DFT results

ZrO2 (Pca2₁), (001) film, biaxial strain ε = +3%, uniform switching, spacer layer becoming polar and polar layer becoming spacer
functional: r2SCAN+rVV10
saddle-point volume per cation site: 35.65 Å³
computed energy band gap (at the transition state): 4.50 eV

TiN (Fm-3m), step along [010] on the (100) surface, unreconstructed, one layer high, from the vicinal (501) surface with terraces 10.5 Å wide
functional: PBEsol
step relaxation energy per period (unrelaxed minus relaxed): 488 meV
excess broken bonds over the flat terrace per repeat unit of the step edge (bond length ≤ 2.53 Å): 2
repeat distance along the step: 4.21 Å
ledge height: 2.11 Å

K interstitial in a-LaAlO3, for q = +1, averaged over cells with only the lowest-energy site of each counted
functional: r2SCAN
remark: this method missed its lab check; a learned potential made the glass
nearest-neighbor distance of K: 2.59 Å

the reaction N2O* → NO* + N* on Ru(0001) precovered with 1.3 PhEt per nm², 1.59 nm² cell, PhEt: ethylbenzene
functional: optB88-vdW//rev-vdW-DF2
remark: the same calculation in rev-vdW-DF2 missed its lab check on clean surfaces' barriers; the clean surface's value is doubtful; the clean surface's cell may differ in width
transition-state destabilisation relative to the clean surface, both energies referenced to the gas (positive = less stable): -0.18 eV

polar orthorhombic (Pca21) Hf0.5Zr0.5O2 with La on 6.25% of the cation sites and compensating vacancies on 1.56% of the O sites, (001) layer under equibiaxial strain of 0%, one Hf15Zr15La2O63 special quasi-random cell, domain-wall-free polarization reversal through the tetragonal phase
functional: HSE06 on r2SCAN+rVV10 geometries
remark: the tetragonal structure is distorted
computed energy band gap (at the transition state): 5.10 eV

cleavage of the IrHF2–H bond in gas-phase IrH2F2
functional: PBE0-D3(BJ)//ωB97X-D3(BJ)
remark: not checked against measurements
bond strength (BDE, 0 K): 2.49 eV

gas-phase dissociation LaEtCl2⁺ → LaCl2⁺ + C2H5
functional: ωB97M-V//ωB97X-D3(BJ)
remark: not checked against measurements
dissociation energy at 0 K: 1.05 eV

wurtzite Al0.67Sc0.33N with La on 16.7% of the cation sites, (0001) film at +2% biaxial strain, one quasi-random Al24Sc16La8N48 cell, lowest unconstrained path found for polarization reversal in 48 formula units
functional: r2SCAN
remark: not checked against measurements
energy barrier to polarisation reversal, ΔEb: 26.6 meV per formula unit

YAG (YAG), phosphorus substitutional on oxygen (P_O)
functional: DD-RSH-CAM
remark: the host's gap may be too wide; this method missed its lab check
transition level (3+/1+) above Ev: 4.32 eV
transition level (3+/1+) below Ec: 3.77 eV
transition level (1+/1-) above Ev: 4.94 eV
transition level (1+/1-) below Ec: 3.15 eV

isolated Ag atom on free-standing monolayer h-BN with a four-atom hole (one N and its 3 neighbours) passivated by one H on each of its 6 rim atoms
functional: rev-vdW-DF2 on r2SCAN+rVV10 geometries
remark: not checked against measurements
Eb for penetration through the sheet, from the landing site: 1.20 eV

Zn + Lu system (two neutral atoms in free space), lowest-lying state found, measured from the free-atom dissociation limit
functional: scalar-relativistic CCSD(T)
remark: not checked against measurements
E_int at R = 2.8 Å: -0.295 eV

gas-phase reaction Ge(Me-amd)2 + H2O → Ge(OH)(Me-amd) + HMe-amd, Me-amd: N,N'-dimethylacetamidinato
functional: transition-state theory on PBE0-D3(BJ)
remark: not checked against measurements; the barrier from the reactants' complex may be much higher
lg(k′/s⁻¹) at 200 °C and 100 Pa coreactant partial pressure, pseudo-first-order: -4.1
lg(k′/s⁻¹) at 300 °C and 100 Pa coreactant partial pressure, pseudo-first-order: -3.0
lg(k′/s⁻¹) at 400 °C and 100 Pa coreactant partial pressure, pseudo-first-order: -2.2

the gas-phase dissociative electron attachment e⁻ + MoH2Cl2 → MoH2Cl⁻ + Cl
functional: CCSD(T)//ωB97X-D3(BJ)
remark: not checked against measurements
thermochemical threshold Eth(0 K): 1.93 eV

CO adsorbed on α-cristobalite SiO2(101) with 4.9 F per nm², coverage 0.61 per nm², intact
functional: HSE06-D3//r2SCAN+rVV10
remark: not checked against measurements
energy of adsorption, negative when adsorption is favorable: -0.17 eV

SiCl3(ads) → SiCl2(ads) + Cl(ads) on tetragonal MoSi2(110) (Mo/Si termination)
functional: harmonic transition-state theory on optB88-vdW//rev-vdW-DF2
remark: the same calculation in rev-vdW-DF2 missed its lab check on barriers
log10(kf/s⁻¹) at 200 °C: 12.9
log10(kf/s⁻¹) at 300 °C: 13.0
log10(kf/s⁻¹) at 400 °C: 13.0
lg(k_rev/s⁻¹) at 300 °C, site-normalised, unit coverages: 11.5

3C-silicon carbide, hafnium substitutional on silicon (Hf_Si), electrically neutral
functional: r2SCAN + T-matrix and Boltzmann transport
remark: this method missed its lab check; rough, as it's largely extrapolated to long waves
lattice thermal conductivity (LTC) with 1 × 10^21 defects/cm^3 at T = 300 K: 48.4 W/mK

gas-phase reaction HfMe4 + NH3 → HfMe3(NH2) + CH4
functional: ωB97M-V//PBE0-D3(BJ)
remark: not checked against measurements
heat of reaction at 298 K (ΔH, negative if exothermic): -116.9 kJ mol⁻¹
Gibbs energy change on reaction at 298 K and 1 bar: -119 kJ mol⁻¹
Gibbs energy change on reaction at 500 K and 1 bar: -121 kJ mol⁻¹
Gibbs energy change on reaction at 700 K and 1 bar: -122 kJ mol⁻¹

thermal ALD cycle for CoSi2 on the Si-terminated (111) face of CoSi2 (first half-cycle Co(Me-amd)2, second half-cycle SiH3CH3), doses: 10 Pa for 2 s then 100 Pa for 10 s, with 5 s purges, Me-amd: N,N'-dimethylacetamidinate
functional: a mean-field microkinetic model on rev-vdW-DF2 (worse than guessing on published processes)
remark: this model missed its lab check; growth from the precursor alone may be false; the precursor already loosens a ligand as it lands; the model has no sink for the precursor's carbon, so any that stays limits growth; no growth of CoSi2, with solid C favoured; that may be false, as this functional puts deposition too far uphill
net Co loading per cycle at T = 100 °C: 0.00 atoms/nm²
net Si loading per cycle at T = 100 °C: 0.00 atoms/nm²

gas-phase reaction SbH3 + H2O → SbH2(OH) + H2
functional: ωB97M(2)//PBE0-D3(BJ)
remark: not checked against measurements; the barrier from the reactants' complex may be much higher
enthalpy of activation at 298 K (one step, relative to separated reactants): 175.9 kJ mol⁻¹

Ne + Ge system (two neutral atoms in free space), classical trajectories on the repulsive branch of the lowest potential curve found, at the stated c.m. energy
functional: scalar-relativistic r2SCAN
remark: not checked against measurements
σMT(E = 100 eV): 2.71 Å²
σMT(E = 300 eV): 1.63 Å²
σMT(E = 1000 eV): 0.767 Å²
σMT(E = 3000 eV): 0.348 Å²

the reactant complex of the gas-phase reaction Ru(chd)(CO)2 + C6H5OH → RuH(OC6H5)(chd)(CO)2, singlet; second reactant: a molecular model of a phenolic hydroxyl; surface modeled: an oxidised carbon mask, or a resist; chd: 1,3-cyclohexadiene
functional: PBE0-D3(BJ)//ωB97X-D3(BJ)
remark: not checked against measurements
enthalpy change from the free reactants at 298 K: -71.7 kJ mol⁻¹

amorphous phase of In-Ga-Zn-O with 3:1:1 cation stoichiometry, O atom (bonded to 3 In and 1 Ga; 2.95 Å from the defect) at interstitial H (charge -1; as H on metal; nearest metals In at 1.8 Å, In at 2.2 Å, Ga at 2.6 Å, In at 2.8 Å and In at 3.4 Å)
functional: r2SCAN
remark: not checked against measurements; a learned potential made the glass; usually not the lowest form at this charge; includes a lasting rearrangement of the glass; without the cell's charged background, about 0.2 eV higher per unit of positive charge; with the core hole its sign may differ
initial-state contribution to the O 1s binding energy shift from the average over O atoms in the defect-free film: 0.07 eV
O 1s binding energy shift without final-state effects, relative to the same atom in the absence of the defect: -0.05 eV

PtSi (platinum silicide) (Pnma), freestanding 0.9 nm (010) film, 5 ML, T = 300 K, I ∥ [100]
functional: RPBE on rescaled r2SCAN geometries
remark: not checked against measurements
width-normalized ballistic conductance at ΔEF = -0.2 eV: 5.88 G₀/nm
width-normalized ballistic conductance at ΔEF = -0.1 eV: 5.06 G₀/nm
width-normalized ballistic conductance at ΔEF = +0.1 eV: 4.42 G₀/nm
width-normalized ballistic conductance at ΔEF = +0.2 eV: 4.60 G₀/nm

[Ta(O2)(OH)5]²⁻(aq), pentagonal bipyramidal, singlet, ligand bound by 2 O; ligand, in any protonation state: peroxide
functional: B3LYP-D4/C-PCM with 12 explicit outer waters
mean length of the bonds between Ta and ligand O: 2.040 Å
average Ta–O(hydroxide) bond length: 2.046 Å
number of hydrogen bonds donated to outer-sphere water molecules: 2
number of hydrogen bonds accepted from outer-sphere water molecules: 10

SiMe2(NMe2)2 adsorbed on hydroxylated anatase TiO2(001), with 4.7 terminal OH per nm², coverage 0.78 per nm², reacted: SiC6H19N2 (with H from the surface, unbound)
functional: RPBE-D3//r2SCAN+rVV10
remark: not checked against measurements; the real surface's reconstruction is left out; other products may be lower
reactive adsorption energy relative to the gas-phase molecule (negative = exothermic): -1.49 eV

wurtzite AlN with Mg on 8.33% of the cation sites and Hf on 8.33% of the cation sites, (0001) film at +1% biaxial strain, one quasi-random Al40Mg4Hf4N48 cell
functional: r2SCAN+rVV10
remark: the same calculation in HSE06 missed its lab check
computed energy band gap (counting any defect levels): 3.13 eV

amorphous phase of In-Ga-Zn-O with 5:1:6 cation stoichiometry, O atom (neighbours In at 2.07 Å (which has 5 O), In at 2.07 Å (5 O), In at 2.12 Å (5 O); 2.74 Å from the defect) at an O vacancy (charge +2; the missing O was bonded to 1 In, 1 Ga and 1 Zn; nearest metals Zn at 2.4 Å, Ga at 2.7 Å, In at 2.8 Å, Zn at 3.2 Å and Zn at 3.3 Å), spectral broadening 1 eV, measured ZnO peak used as the energy calibration standard
functional: r2SCAN with a full core hole
remark: not checked against measurements; a learned potential made the glass
O K-edge absorption cross section at the 1st of 3 peaks: 1.10 Mb
absolute height of the 2nd of 3 peaks in the oxygen K-edge absorption spectrum: 0.73 Mb
O K-edge XANES peak cross-section (peak 3 of 3): 0.48 Mb

freestanding (011)-oriented monoclinic HfO2 (P21/c) thin film with a thickness of 8 cation layers, 1 × (2 N replacing 3 O) per surface in a 37 Å² cell
functional: r2SCAN+rVV10
remark: not checked against measurements
mean Bader charge of the cations in cation layer 1, counted inward from the surface and averaged over the two faces: 2.46 e
mean Bader charge of the cations in cation layer 2, counted inward from the surface and averaged over the two faces: 2.54 e
mean Bader charge of the cations in cation layer 3, counted inward from the surface and averaged over the two faces: 2.64 e
mean Bader charge of the cations in cation layer 4, counted inward from the surface and averaged over the two faces: 2.65 e

SiCl3I* dissociation into SiCl2I* and Cl* on the Si-terminated C49-TiSi2(021) surface (a < c < b)
functional: optB88-vdW//rev-vdW-DF2
remark: not checked against measurements; the surface itself rearranges; a bond is so stretched that an adsorbate may be little more than its pieces
ΔrE for separately adsorbed species: -1.22 eV

hcp titanium, substitutional platinum dopant (Pt_Ti)
functional: RPBE
remark: the same calculation in PBEsol missed its lab check
trace of the relaxation volume tensor: -4.7 Å³
rate of change of formation energy with (001) in-plane biaxial tensile strain: 42 meV/%
strain derivative of the defect formation energy under uniaxial tension along [100]: 13 meV/%

amorphous phase of In-Ga-Zn-O with 10:1:1 cation stoichiometry, O atom (bonded to 3 In; 2.97 Å from the defect) at an O vacancy holding one H (charge +1; as H on metal; the missing O was bonded to 4 In; nearest metals In at 2.2 Å, In at 2.2 Å, In at 2.5 Å, In at 3.1 Å and Zn at 3.4 Å)
functional: HSE06 on r2SCAN geometries
remark: such values missed their lab check; a learned potential made the glass
oxygen-17 quadrupolar coupling C_Q: 5.07 MHz

the reaction CH2NH2* → CH2* + NH2* on Co/Si-terminated CoSi(100)
functional: rev-vdW-DF2
remark: this method missed its lab check
activation energy from the adsorbed reactant: 1.01 eV